Computed values

[PBEsol] Zr3TiO8 [I-42m], neutral O interstitial, 24-atom cell, from the pure elements: defect formation energy = 1.6 eV
[PBE] R8 Ge, (10-10) face, 9.4 Å thick hydrogen-passivated film: distance between the film's outermost nuclei other than H = 9.769 Å, shortest distance between two atoms other than H = 2.450 Å
[GLLB-SC] CdZn2S3 [I-4m2], (100) face, 7.9 Å slab: calculated band gap = 3.5 eV
[LDA+U] FeO [P42/mmc], (101) face, 9.9 Å slab (remark: not the ground state): net moment = 2.0 μB per atom
[SevenNet-0+D3(BJ) (machine-learned potential)] Al2PCl [Pmn21]: energy of formation = -0.6 eV per atom
[PBEsol] Pb4SeS3 [Pm-3m]: volume = 28 Å³ per atom
[r²SCAN] Hg4Mg3Zn3S4Te6 [Pm] (remark: doubtful: it includes the strain energy of another functional's geometry): energy of mixing from Hg2Zn3S2Te3 and Hg2Mg3S2Te3 in the Cm structure = 6.636 meV/atom
[PBEsol] tetragonal WSi2 [I4/mmm], Sn substituting for Si, 1 in 18: lattice constant a = 3.229 Å, lattice constant c = 7.892 Å, mean distance from the doped site to its 10 nearest neighbours = 2.696 Å, change in volume per atom = 2.503 %
[PBE] InAlSb2 [R3m], (11-20) face, 9.1 Å slab: ionization potential = 4.7 eV
[HSE03] alpha-cristobalite GeO2 [P41212], (001) surface, 5.5 Å film: electron affinity = 5.8 eV
[rev-vdW-DF2] Ge2NI [Pmn21]: mean electron mass = 0.34 electron masses
[HSE06] monoclinic NaOH, (110) face, 9.4 Å slab: calculated band gap = 4.3 eV
[PBE] NbC [I4/mmm], titanium at the niobium position (TiNb), doped at 1 in 16, biaxially strained by +0.75% in the (001) plane: substitution energy = -0.6 eV
[PBE] ZrCoH3 [Cmcm], (100) face, 5.3 Å slab: density of states within about 0.2 eV of the Fermi level = 0.401 states/eV per atom, spin polarisation near the Fermi level = 1.08 %, largest spin moment on one atom = 0.939 μB
[LDA] Hf2ZrTiO8 [I-42m]: calculated widest gap near the Fermi level = 3.287 eV, calculated gap between filled and empty levels = 3.287 eV
[r²SCAN] Sn [P63/mmc], (0001) face, 7.5 Å thick hydrogen-passivated film: electron affinity = 4.3 eV
[PBEsol] Ba2SrPt3Sb3 [R32]: volume = 28 Å³ per atom
[PBE0@PBE] InAlO3 [P63/mmc], (10-10) face, 11.3 Å slab: calculated smallest direct gap = 3.737 eV
[r²SCAN] rocksalt EuO, (110) face, 8.8 Å slab: net moment = 3.5 μB per atom
[PBE] Sn2GePb [P3m1]: volume = 35 Å³ per atom
[PBE] L10 CoPt [P4/mmm], (110) surface, 5.6 Å film: work function = 5.1 eV
[PBE] Ca2WN2 [C2/m]: lattice constant a = 11.02 Å, lattice constant b = 5.159 Å, lattice constant c = 6.599 Å, density = 5.798 g/cm³, mean distance to the nearest neighbour = 2.123 Å, β of the conventional cell = 116.9 °
[AM05] Ti2Ga2SnGe [P4mm]: density of states within about 0.4 eV of the Fermi level = 0.582 states/eV per atom
[PBE] Bi4Se5Te [C2/m]: calculated band gap = 0.2 eV